Simulation summary

We ran rev-vdW-DF2//r2SCAN+rVV10 on tetrakis(ethylmethylamido)hafnium adsorbed on pristine cubic TaN(100), distorted (1.54 nm² cell) (remark: not checked against measurements; a structure isn't fully relaxed; its electronic state is in doubt; the ideal slab's distortion is peculiar to this cell) and found that its molecular adsorption energy (negative if bound) is -3.10 eV.
We ran ωB97M-V//r2SCAN+rVV10 on tetrakis(dimethylamido)hafnium adsorbed on a full inhibitor layer of (3-aminopropyl)triethoxysilane (bound by APTES + H* → SiC7H18NO2* + C2H6O; 1.7 per nm²), less one molecule per cell, on OH-terminated amorphous HfO2 (6.7 OH nm⁻²) (1.19 nm² cell) (remark: not checked against measurements; one patch of a glass that a learned potential made; the reference layer relaxed to a lower form) and found that its molecular adsorption energy (negative if bound) is -1.58 eV.
We ran r2SCAN+rVV10 on AlCl3 adsorbed on bare (110) face of molybdenum (1.12 nm² cell) and found that its molecular adsorption energy (negative if bound) is -2.89 eV.
We ran r2SCAN+rVV10 on bis(ethylcyclopentadienyl)ruthenium adsorbed on amorphous Al2O3 with 7.2 F per nm² (1.11 nm² cell) (remark: not checked against measurements; one patch of a glass that a learned potential made; the slab has a lower form) and found that its molecular adsorption energy (negative if bound) is -1.27 eV.